non-crystalline SiO2 carrying 4.1 Si-CH3 terminations per nm² of surface, O atom (in NO; bonded to N, and to Si of the surface) of reacted NO (turned into CH3NO (with CH3 from the slab, on Si)), adsorbate coverage of 0.69 per nm²
functional: HSE06 ΔSCF on r²SCAN+rVV10 geometries
remark: its lab check passed, but had no case like this; one small patch, and a learned potential made the glass; other products may be lower
binding energy Eb of the oxygen 1s level with respect to the vacuum level of the surface without adsorbates (calibrated to one measured line): 538.29 eV
O 1s chemical shift referenced to the substrate's own O 1s line: 1.01 eV

HZO (HfZrO4) (space group Cmmm, No. 65), Ar_i, each chemical potential set to the energy per atom of the pure element
functional: r²SCAN with HSE06 band edges
remark: a lower state may be missing; not checked against measurements
formation energy with the Fermi level at midgap: 6.18 eV
equilibrium charge state for a mid-gap Fermi level: 0.00 e

magnesium adatom on rhenium (0001)
functional: transition-state theory on r²SCAN+rVV10
remark: this method missed its lab check on barriers
k_hop per path along the easiest direction (T = 25 °C): 3.8e+10 s⁻¹
k_hop per path along the easiest direction (T = 100 °C): 9.1e+10 s⁻¹

C on Si's site with added H near the interface of SiO2 on Si0.75Ge0.25(001) strained to Si, 3.5 Å into the Si0.75Ge0.25 from interface 1
functional: TASK
remark: one site in one model; shallow levels aren't counted
equilibrium charge state with EF = E_VBM of Si0.75Ge0.25: 0.00 e
q(EF = E_CBM), Si0.75Ge0.25: -1 e

substitutional Fe on the Mo site next to Te vacancy in freestanding 2H-MoTe2 monolayer
functional: rev-vdW-DF2
remark: not checked against measurements
association energy (neutral defects, positive if bound): 0.48 eV

gaseous SiMe2(OMe)2, name: dimethoxydimethylsilane
functional: G0W0@ωB97X-D3(BJ)//ωB97X-D3(BJ)
IE of occupied level 13, numbered from the top with degenerate levels merged: 17.5 eV

Sb at the (10-11)[1-210] symmetric tilt grain boundary in hcp Ru, one solute atom per 0.66 nm²
functional: RPBE
remark: only its sign in r2SCAN was checked against measurements
Rice-Wang embrittlement energy per solute atom, signed negative for embrittlers and positive for cohesion enhancers, solute not redistributed after cleavage: -2.48 eV

bare (10-10) face of beta-Si3N4, Cl atom (bonded to Si of the surface; one of 2 alike) of reacted AlCl3 (split into AlCl (on N) and 2 × Cl (on Si)), adsorbate coverage of 0.76 per nm²
functional: PBEsol ΔSCF on r²SCAN+rVV10 geometries
remark: its lab check passed, but had no case like this; other products may be lower
binding energy Eb of the chlorine 2p3/2 level with respect to the vacuum level of the surface without adsorbates (calibrated to one measured line): 205.46 eV

carbon-bridged OSG (SiCOH) with bridging CH2:O = 1:3 (model Si32C16O48H32), reaction Si-C + H2S → Si-SH + H-C of one molecule with one Si-C bond, attack on Si bonded to 2 O and 2 C, cleaving one typical 1.85 Å bond to C that carries 2 H and 2 Si, at 110°, 110° and 111° to that bond
functional: r²SCAN+rVV10
remark: not checked against measurements; the glass is a bond-switching model
E(pre-reaction complex) − E(empty glass) − E(free molecule): -0.59 eV

the reaction Al(N(CH3)2)2(CH3O)* → Al(N(CH3)2)2* + CH3O* on Al-terminated D023-ZrAl3(110)
functional: optB88-vdW//rev-vdW-DF2
remark: the same calculation in rev-vdW-DF2 missed its lab check
activation energy from the adsorbed reactant: 0.78 eV
apparent activation barrier, referenced to the gas-phase reactant: -2.68 eV

hexagonal GaN (P63mc) with Ti substituting for 2.78% of the Ga atoms (1.2×10²¹ cm⁻³), neutral dopant superlattice, lattice fixed at the undoped r2SCAN value, Cs site, without SOC
functional: LAK on r²SCAN geometries
remark: not checked against measurements; another form is close in energy, and other methods may prefer it; dopant states pin the Fermi level, so the carrier count is an estimate
Ti contribution to the conduction band minimum: 0.4 %
minority-spin CBM minus majority-spin CBM: 0.008 eV

tetragonal (P42/nmc) Hf0.75Zr0.25O2 with Ca on 6.25% of the cation sites and compensating vacancies on 3.12% of the O sites, stress-free, one quasi-random Hf23Zr7Ca2O62 cell
functional: PBEsol
remark: the same calculation in r2SCAN+rVV10 missed its lab check; the tetragonal cell is distorted, and is tetragonal only on average
energy relative to the polar orthorhombic Pca2_1 phase: -14.3 meV per formula unit

La-doped HfO2/SiO2 on Si(001), Si dangling bond (backed by two Si and one O) with added Cl (charge 0; 0.4 Å into the amorphous SiO2 from the Si/SiO2 interface at the channel's lower face; nearest its centre are Cl at 1.0 Å, Si at 1.0 Å and O at 2.2 Å) in a stack
functional: PBEsol on HSE06 geometries
remark: atoms' shifts narrowly missed their lab check; one small model of the interface
change in initial-state O 1s binding energy caused by the defect at one atom 4.0 Å from its centre: -0.03 eV
change in initial-state O 1s binding energy caused by the defect at one atom 4.2 Å from its centre: -0.02 eV
change in initial-state Si 2p binding energy caused by the defect at one atom 4.3 Å from its centre: 0.02 eV
defect-induced Si 2p core-level binding energy shift (initial-state approximation, mean of 2 atoms at 4.4 Å from the defect centre): 0.01 eV
defect-induced Si 2p core-level binding energy shift (initial-state approximation, mean of 2 atoms at 4.5 Å from the defect centre): 0.01 eV
change in initial-state O 1s binding energy caused by the defect at one atom 4.7 Å from its centre: -0.01 eV

subsurface interstitial C under the Sc-terminated ScSi(010) surface, axes c < a < b, 1.7 C atoms/nm², most stable site 2.15 to 4.3 Å deep
functional: rev-vdW-DF2
remark: run without spin, though it may be magnetic
frozen-host frequency of the lowest-lying of the three vibrational modes of the carbon atom: 476 cm⁻¹
C vibrational frequency (second highest of three modes, frozen lattice): 480 cm⁻¹
highest of the three vibrational frequencies of C (host atoms fixed): 580 cm⁻¹

zircon (ZrSiO4), As_i migration, path: the lowest for long-range travel along one line, charge +3
functional: PBEsol
remark: a rival form or path lies close; not checked against measurements
lowest eigenvalue of the saddle-point elastic dipole tensor relative to the orientation-averaged ground state (positive for lattice expansion): -4.2 eV
middle eigenvalue of ΔP = P_saddle − ⟨P_ground state⟩, with ⟨ ⟩ the average over orientations (positive for lattice expansion): -2.0 eV
max. principal value of the migration dipole tensor, transition state minus orientational average of the ground state (> 0 for expansion): 3.9 eV

tetragonal rutile tin dioxide, nearest-neighbor N_O–Zn_Sn pair, charge -2, spin 1/2, about C2v symmetry, nucleus: O with 3 Sn at 2.06 to 2.09 Å, 2.96 Å from the atom with the most spin, mean of 4 alike
functional: HSE06
smallest-magnitude principal value of the ¹⁷O hyperfine tensor: -0.79 MHz
intermediate-magnitude principal value of the ¹⁷O hyperfine tensor: -1.05 MHz
principal component of A(¹⁷O) with the largest absolute value: -7.28 MHz
core contribution to the ¹⁷O Fermi contact term: 1.33 MHz